According to r²SCAN+rVV10, layered hexagonal (held flat) Al0.67Sc0.33N with Ga on 16.7% of the cation sites (clamped to the wurtzite phase's (0001) plane at -2% biaxial strain, one quasi-random Al24Sc16Ga8N48 cell) (remark: not checked against measurements) has a lattice constant a of 3.204 Å and a c lattice parameter of 4.703 Å.
At the HSE06 level, La-doped, O-deficient Pca2_1 ZrO2 with La on 6.25% of cation sites and O vacancies on 1.56% (charge-compensating) plus 3.12% (uncompensated) of the O sites (0 GPa, Zr30La2O61 quasirandom supercell, single configuration) (remark: not checked against measurements) shows a lattice constant a of 5.286 Å, a lattice constant b of 5.083 Å and a c lattice parameter of 5.117 Å.